Simulation summary

ferroelectric LiNbO3 by LDA → elastic constant C33 251.5 GPa, elastic constant C44 75.83 GPa, Poisson's ratio (Hill average) 0.249, longitudinal speed of sound in a polycrystal 6.915 km/s, transverse speed of sound in a polycrystal 3.996 km/s, elastic Debye temperature 608.2 K [measured: C33 = 242.4 GPa (single crystal, constant electric field), C44 = 60 GPa (single crystal), Poisson's ratio = 0.25, longitudinal speed of sound = 6.672 km/s (trigonal, single crystal, 298 K, Hill average of single-crystal constants, adiabatic, ultrasonic pulse), transverse speed of sound = 3.777 km/s (trigonal, single crystal, 293 K, Hill average of single-crystal constants, adiabatic, resonance), Debye temperature = 503 K (diffraction, niobium-rich crystal, X-ray Debye-Waller factor)]
Ba3Hf2O9Zr (P-3m1) by PBEsol → elastic constant C33 287.0 GPa, elastic constant C44 114.4 GPa
Rb2KNbO8 (I-42m) by PBEsol → elastic constant C33 41.84 GPa, elastic constant C44 10.82 GPa, Poisson's ratio (Hill average) 0.318, longitudinal speed of sound in a polycrystal 3.667 km/s, transverse speed of sound in a polycrystal 1.893 km/s, elastic Debye temperature 250.8 K
Al3LaPd2 (P6/mmm) by PBEsol → elastic constant C33 215.4 GPa, elastic constant C44 59.72 GPa, Poisson's ratio (Hill average) 0.285, longitudinal speed of sound in a polycrystal 5.409 km/s, transverse speed of sound in a polycrystal 2.965 km/s, elastic Debye temperature 374.1 K
ordered Ge0.25Si0.75C (P3m1) by GFN1-xTB (tight binding) → elastic constant C33 426.0 GPa, elastic constant C44 107.8 GPa
ordered CdSn0.5Ge0.5O3 (R3) by PBE → elastic constant C33 182.5 GPa, elastic constant C44 70.43 GPa, Poisson's ratio (Hill average) 0.285, longitudinal speed of sound in a polycrystal 5.888 km/s, transverse speed of sound in a polycrystal 3.226 km/s, elastic Debye temperature 469.4 K
CdS (P63/mmc) by revPBE → elastic constant C33 134.3 GPa, elastic constant C44 7.69 GPa
ordered ScCl1.5Br1.5 (R3) by PBE+D3(BJ) → elastic constant C33 20.42 GPa, elastic constant C44 4.41 GPa, Poisson's ratio (Hill average) 0.259